DFT results

HSE gives Ti3Si21N32 (P-6) an average volume per atom of 10.4 Å³ per atom.